Calculated properties

K₂CaNpSe₄ [P2/m, no. 10]
functional: r²SCAN+rVV10
band centre from the valence band top (filled shells, Se 4p): -1.54 eV

La2OsAgC [P4/mmm]
functional: DFT (r2SCAN)
colour CIELAB (L*): 77
colour CIELAB (a*): 6
colour CIELAB (b*): 7
colour CIELAB (C*): 9